First-principles data

r2SCAN+rVV10 gives a (010)-oriented surface of TlNbSe$_{3}$ (P2$_{1}$/c) an ionisation energy of 5.32 eV. r²SCAN gives a (01$\bar{1}$2)-oriented surface of MgGa$_{2}$HfN$_{4}$ (R$\bar{3}$m) an ionisation energy of 4.54 eV. r2SCAN+rVV10 predicts that the (001) surface of GeS2 (C2/c) has an ionisation energy of 6.33 eV. r²SCAN predicts that a (110)-oriented surface of α-magnesium hydride (P4$_{2}$/mnm) has an ionisation energy of 6.24 eV. r2SCAN+rVV10 gives a (102)-oriented surface of ordered InAs$_{0.25}$P$_{0.75}$ (I$\bar{4}$2m) an ionisation energy of 5.33 eV. r2SCAN+rVV10 gives a (102)-oriented surface of ordered Mg$_{0.25}$Zn$_{0.75}$Se (I$\bar{4}$2m) an ionisation energy of 6.11 eV. r2SCAN+rVV10 predicts that a (0001)-oriented surface of Mg$_{2}$SnAs$_{2}$ (P$\bar{3}$m1) has an ionisation energy of 4.13 eV. r²SCAN gives a (011)-oriented surface of AgBi$_{3}$O$_{6}$ (P2$_{1}$/c) an ionisation energy of 5.57 eV. r²SCAN gives a (010)-oriented surface of GaAlS$_{3}$ (Cc) an ionisation energy of 6.35 eV. r²SCAN gives a (01$\bar{1}$2)-oriented surface of lanthanum oxide (La$_{2}$O$_{3}$) (R$\bar{3}$c) an ionisation energy of 3.98 eV. r²SCAN predicts that a (0001)-oriented surface of GeSi$_{8}$As$_{7}$ (P$\bar{3}$m1) has an ionisation energy of 4.96 eV. r2SCAN+rVV10 gives a (101)-oriented surface of monoclinic silver antimony sulfide (C2/c) an ionisation energy of 5.17 eV. r²SCAN predicts that a (0001)-oriented surface of 2H-NaTaS$_{2}$ has an ionisation energy of 2.04 eV. r²SCAN gives a (105)-oriented surface of NiPt$_{4}$S$_{5}$ (P4$_{2}$/mmc) (treated as non-magnetic) an ionisation energy of 5.54 eV. r²SCAN predicts that the (0001) surface of YCu3S3 (R-3) has an ionisation energy of 4.41 eV. r²SCAN predicts that the (101) surface of BaCaSi (Pnma) has an ionisation energy of 2.34 eV.